{"compound": "non-ferroelectric orthorhombic HfO2 with Pbcn symmetry", "system": "coherent with the (011) plane of the polar phase at +2% biaxial strain, in its own most stable orientation", "method": "r2SCAN+rVV10", "remark": "not checked against measurements", "total energy relative to the ferroelectric orthorhombic (Pca2_1) film [meV per formula unit]": 85.6}